Calculated properties

Calculations on SiO2 (I4_1/amd) with non-SCC DFTB (tight binding) yield an energy relative to the C2 structure of 286.2 meV/atom.